Calculated properties

r²SCAN predicts that H8Si12C4O23F2 (space group P1) has a volumetric mass density of 2.17 g/cm3, an E<sub>hull</sub> (compound itself excluded from the hull) of 18 meV atom⁻¹ and a cohesive energy per atom of 5.85 eV per atom.